Calculated properties

AgTe in #62; HSE06, corrected for spin-orbit coupling; formation energy -0.12 eV per atom
ZrAu<sub>2</sub> in #139; LDA; formation energy -0.67 eV per atom